Computed values

Compound, Case, Method, Remark, BE(Mo 3d5/2) relative to the Fermi edge with single-line experimental calibration [eV], Mo 3d5/2 binding energy shift relative to the substrate peak [eV], "Mo 3d5/2 CLS in the initial-state approximation, relative to the substrate peak [eV]", Mo 3d5/2 final-state shift vs. the substrate line [eV]
"Mo(110), with half a layer of O in threefold hollows (2×1)", "surface Mo atom (bonded to 2 O and 10 Mo, and to O of the adsorbate; 1.1 Å below the adsorbate-free surface's top heavy atom) beside intact adsorbed acetylacetone (enol), coverage 0.89 per nm²", r2SCAN ΔSCF on r2SCAN+rVV10 geometries, "its lab check passed, but had no case like this; at best metastable, as a reacted form is lower", 228.40, 0.51, 0.59, -0.08